Calculated properties

Calculations on Zr-site Os (Os_Zr) in monoclinic zirconium(IV) oxide (charge 0, spin 1, about C1 symmetry, nucleus: Zr with 7 O at 2.06 to 2.33 Å, 3.36 Å from the atom with the most spin) with HSE06 (remark: hardly checked against measurements for such a metal; the isotropic part is numerically unsure by about 3 MHz; the isotropic part lacks core polarization) yield an isotropic component of the ⁹¹Zr hyperfine tensor of -8.57 MHz.